RPBE on rescaled r2SCAN geometries run on iridium oxide (IrO2) in P42/mnm, #136, S hopping between interstitial positions, in its equilibrium configuration S kicks out a host O atom and occupies its site (remark: not checked against measurements) finished: diffusion barrier along [001] without ZPE correction = 1.40 eV, migration energy Em along [001] including r2SCAN ZPE = 1.34 eV